{"compound": "TaNbB", "space_group": "Cmcm", "system": "spin-orbit: if heavy", "method": "Eliashberg theory (on r2SCAN's linear response, with PBEsol's spin-orbit correction)", "intrinsic coherence length ξ0 (r²SCAN, SOC-corrected where applicable) [nm]": 1310, "λ × mean-squared phonon energy from r2SCAN (SOC correction included, if any) [meV²]": 345}
{"compound": "In5Te6", "space_group": "R-3m", "system": "spin-orbit: if heavy", "method": "Eliashberg theory (on r2SCAN's linear response, with PBEsol's spin-orbit correction)", "intrinsic coherence length ξ0 (r²SCAN, SOC-corrected where applicable) [nm]": 254, "r2SCAN pairing gap variation over the Fermi surface, with spin-orbit correction if any [%]": 31, "λ × mean-squared phonon energy from r2SCAN (SOC correction included, if any) [meV²]": 52}
{"compound": "Ta4N5", "space_group": "I4/m", "method": "Eliashberg theory (on r2SCAN's linear response, with PBEsol's spin-orbit correction)", "intrinsic coherence length ξ0 (r²SCAN, SOC-corrected where applicable) [nm]": 34, "λ × mean-squared phonon energy from r2SCAN (SOC correction included, if any) [meV²]": 850, "ω_log [meV]": 9.5}
{"compound": "Sn3HgSbP", "space_group": "P2_1/m", "method": "Eliashberg theory (on r2SCAN's linear response, with PBEsol's spin-orbit correction)", "intrinsic coherence length ξ0 (r²SCAN, SOC-corrected where applicable) [nm]": 137, "λ × mean-squared phonon energy from r2SCAN (SOC correction included, if any) [meV²]": 85, "logarithmic average phonon frequency ω_log in r2SCAN, including any spin-orbit correction [meV]": 6.7}
{"compound": "RhHfSi", "space_group": "Pnma", "method": "Eliashberg theory (on r2SCAN's linear response, with PBEsol's spin-orbit correction)", "intrinsic coherence length ξ0 (r²SCAN, SOC-corrected where applicable) [nm]": 46, "λ × mean-squared phonon energy from r2SCAN (SOC correction included, if any) [meV²]": 322, "ω_log [meV]": 16.1}
{"compound": "HfZr3N4", "space_group": "R-3m", "method": "Eliashberg theory (on r2SCAN's linear response, with PBEsol's spin-orbit correction)", "intrinsic coherence length ξ0 (r²SCAN, SOC-corrected where applicable) [nm]": 53, "λ × mean-squared phonon energy from r2SCAN (SOC correction included, if any) [meV²]": 1184, "logarithmic average phonon frequency ω_log in r2SCAN, including any spin-orbit correction [meV]": 27.8}
{"compound": "NbTa3C4", "space_group": "Cmmm", "method": "Eliashberg theory (on r2SCAN's linear response, with PBEsol's spin-orbit correction)", "intrinsic coherence length ξ0 (r²SCAN, SOC-corrected where applicable) [nm]": 49, "λ × mean-squared phonon energy from r2SCAN (SOC correction included, if any) [meV²]": 1246, "logarithmic average phonon frequency ω_log in r2SCAN, including any spin-orbit correction [meV]": 21.5}
{"compound": "Hf4ScN5", "space_group": "R-3m", "method": "Eliashberg theory (on r2SCAN's linear response, with PBEsol's spin-orbit correction)", "intrinsic coherence length ξ0 (r²SCAN, SOC-corrected where applicable) [nm]": 93, "λ × mean-squared phonon energy from r2SCAN (SOC correction included, if any) [meV²]": 1097, "logarithmic average phonon frequency ω_log in r2SCAN, including any spin-orbit correction [meV]": 26.0}
{"compound": "Sc2TeI2", "space_group": "R-3m", "method": "Eliashberg theory (on r2SCAN's linear response, with PBEsol's spin-orbit correction)", "intrinsic coherence length ξ0 (r²SCAN, SOC-corrected where applicable) [nm]": 112, "λ × mean-squared phonon energy from r2SCAN (SOC correction included, if any) [meV²]": 95, "logarithmic average phonon frequency ω_log in r2SCAN, including any spin-orbit correction [meV]": 7.6}